Computed values

At the r2SCAN level, FK2O3Ta (I4mm, #107) shows an average Bader charge of K of 0.86 e, an average Bader charge of Ta of 2.99 e, an average Bader charge of O of -1.29 e and an average Bader charge of F of -0.85 e. According to r2SCAN, Y4MgRuCu2 (R-3m) has a maximum ρλ over the transport axes of 15.0 ×10⁻¹⁶ Ω m². At the r²SCAN+rVV10 level, Br5In4Rb (I4/m, #87) shows a CBM effective mass of 0.44 m0. According to r²SCAN+rVV10, C4H10N2O (P2_1/c, #14) has an occupation n_2p per C atom of 2.8, a VBM-referenced center of mass of the occupied C 2p partial DOS of -4.51 eV, an occupation n_1s per H atom of 0.7, a VBM-referenced center of mass of the occupied H 1s partial DOS of -5.37 eV, an occupation n_2p per O atom of 4.8 and a VBM-referenced center of mass of the occupied O 2p partial DOS of -2.55 eV. At the r2SCAN level, GdO2Rb (R-3m, #166) shows a hole effective mass in the ab plane of 3.2 m0 and a hole effective mass along the c axis of 19 m0. At the r2SCAN level, Ga6MoTi (P4/mmm, #123) shows a N(E_F) of 0.38 per eV per atom. At the r2SCAN level, NbVNiRh (Pmmm) shows a Fermi-level DOS projected onto Nb 4d orbitals (per eV per Nb atom) of 0.71, a Fermi-level DOS projected onto V 3d orbitals (per eV per V atom) of 1.07, a Fermi-level DOS projected onto Ni 3d orbitals (per eV per Ni atom) of 0.49 and a Fermi-level DOS projected onto Rh 4d orbitals (per eV per Rh atom) of 0.40. According to r2SCAN, GeLaOZn (P4/nmm, #129) has a σ_abs/V for a small spherical nanoparticle in water at λ = 400–700 nm of 4.6 μm²/μm³ and a σ_abs/V for a small spherical nanoparticle in water at λ = 700–1350 nm of 15 μm²/μm³. According to r2SCAN, AlNi2Pt5Y2 (P4/mbm, #127) has an average Bader charge of Y of 1.81 e, an average Bader charge of Ni of -0.04 e, an average Bader charge of Pt of -1.06 e and an average Bader charge of Al of 1.76 e. At the r2SCAN level, InLiPdSc (F-43m, #216) shows an occupation n_5p per In atom of 2.9 and a barycentre of the filled part of the In 5p band referenced to the Fermi energy of -1.97 eV. According to r²SCAN+U, CrCsO4Sr (P2_1/m, #11) has a N_v at 300 K of 3.1e+20 cm^-3, a ΔE to next VB (same spin) of 0.02 eV and a ΔE to VB top of opposite spin of 2.47 eV. At the r2SCAN level, OSc4 (Pm-3m, #221) shows a Fermi-level DOS projected onto Sc 3d orbitals (per eV per Sc atom) of 0.68 and a Fermi-level DOS projected onto O 2p orbitals (per eV per O atom) of 0.027. According to r²SCAN+rVV10, AsI3S24 (R3m, #160) has a heat of formation of -0.03 eV per atom. At the r2SCAN level, Cu2O5W (C2/m, #12) shows an EFG tensor eigenvalue V_zz for W of -7.80 ×10²¹ V/m² and a η_Q(W) of 0.23. According to r2SCAN, ScSe5Y4 (I4/mmm, #139) (remark: metallic, and in good metals electrons carry most of the heat) has a bulk-to-shear modulus ratio of 2.39, a P-wave velocity V_P of 4.81 km/s, a shear sound velocity of 2.49 km/s, a mean sound speed of 2.79 km/s, a Debye temperature (Θ_D) of 291 K and a minimum lattice thermal conductivity κ_min of 0.67 W/m·K. According to r2SCAN, Ga2MnTi (P4/mmm, #123) has a N(E_F) of 0.52 per eV per atom. According to r2SCAN, AuTaTi2 (P4/mmm, #123) has a hyperbolic spectral bandwidth Δ(ħω) of 0.00 eV and an interband ε_2 averaged over 800–2500 nm of 36. According to r2SCAN, recoil-free γ-ray resonance absorption by tin-119 in Sn2SrZn2 (P2_1/m, #11) has a ⟨δ⟩ relative to CaSnO3 or SnO2 of 2.02 mm/s. According to HSE06, TlFeW2O8 (P-3m1) has a max abs(m) in Fe atomic spheres of 4.10 Bohr magnetons. According to r2SCAN, O6Pa2Th (P-3m1, #164) has an average volume per atom of 13.9 Å³ per atom. According to r2SCAN, Cr2Pt4Rh3 (C2/m, #12) has an occupation n_3d per Cr atom of 4.9, a barycentre of the filled part of the Cr 3d band referenced to the Fermi energy of -2.10 eV, an occupation n_4d per Rh atom of 8.2, a barycentre of the filled part of the Rh 4d band referenced to the Fermi energy of -2.80 eV, an occupation n_5d per Pt atom of 8.9 and a barycentre of the filled part of the Pt 5d band referenced to the Fermi energy of -3.87 eV. At the r2SCAN level, K2Ca(CO3)2 (R-3m) shows a bulk-to-shear modulus ratio of 2.22, a P-wave velocity V_P of 5.69 km/s, a shear sound velocity of 3.02 km/s, a mean sound speed of 3.38 km/s, a Debye temperature (Θ_D) of 420 K and a minimum lattice thermal conductivity κ_min of 1.1 W/m·K. When BiFO (P4/nmm) is measured, the band gap is 3.4 eV. At the HSE06 level, zavaritskite (BiFO) (P4/nmm, #129) shows a calculated smallest valence-to-conduction band separation at the same k-point of 4.51 eV, a calculated electronic band gap E_g with SOC included of 4.04 eV and a calculated direct gap E_g,dir with spin-orbit coupling included of 4.04 eV. According to r2SCAN, AcPt2Th (R-3m, #166) has a maximum ρλ over the transport axes of 18.5 ×10⁻¹⁶ Ω m². At the r2SCAN level, Ti5GaTe2 (I4/mcm) shows a magnetic moment per atom of 0.07 μB/atom. According to r²SCAN+rVV10 shifted to the HSE06 gap, C8H12CuN6O8 (P21/c) has a direct absorption edge (α = 1 μm⁻¹) of 4.40 eV, a calculated absorption onset relative to the band gap of 0.03 eV, a direct absorption edge (α = 10 μm⁻¹) of 5.59 eV, an α_dir(589 nm) of 0.00 per μm and an ideal PCE at 0.5 μm absorber thickness (direct transitions only) of 0.0 %. At the r2SCAN level, B2Co5GaZr2 (P4/mbm, #127) (remark: metallic, and in good metals electrons carry most of the heat) shows a bulk-to-shear modulus ratio of 1.85, a P-wave velocity V_P of 6.38 km/s, a shear sound velocity of 3.58 km/s, a mean sound speed of 3.98 km/s, a Debye temperature (Θ_D) of 525 K and a minimum lattice thermal conductivity κ_min of 1.5 W/m·K. At the r2SCAN level, CsF6KRe (P-31c, #163) shows an occupation n_5p per Cs atom of 6.0, a VBM-referenced center of mass of the occupied Cs 5p partial DOS of -7.67 eV, an occupation n_3p per K atom of 6.0, a VBM-referenced center of mass of the occupied K 3p partial DOS of -12.89 eV, an occupation n_5d per Re atom of 4.3 and a VBM-referenced center of mass of the occupied Re 5d partial DOS of -3.38 eV. At the r2SCAN level, C3Ga3Nb4Ta2 (C2/c, #15) shows an occupation n_5d per Ta atom of 3.9, a barycentre of the filled part of the Ta 5d band referenced to the Fermi energy of -3.54 eV, an occupation n_4d per Nb atom of 4.1, a barycentre of the filled part of the Nb 4d band referenced to the Fermi energy of -3.35 eV, an occupation n_4s per Ga atom of 1.1 and a barycentre of the filled part of the Ga 4s band referenced to the Fermi energy of -6.64 eV. According to r²SCAN+rVV10, AgBr2ClNa2 (I4/mmm, #139) has a m_n* parallel to the (001) plane of 0.37 m0 and a m_e* along c of 0.33 m0. According to r2SCAN, CsNa2TlF6 (R3) has a splitting of the top two valence bands of 0.00 eV. According to r2SCAN, AuLaOS (P2_1, #4) has an electron DOS effective mass of 2.2 m0, a conduction band effective density of states N_c at 300 K of 8.4e+19 cm^-3, a gap to the next-higher conduction band of 0.11 eV, a hole effective mass of 2.1 m0, a hole DOS effective mass of 3.5 m0 and a N_v at 300 K of 1.6e+20 cm^-3.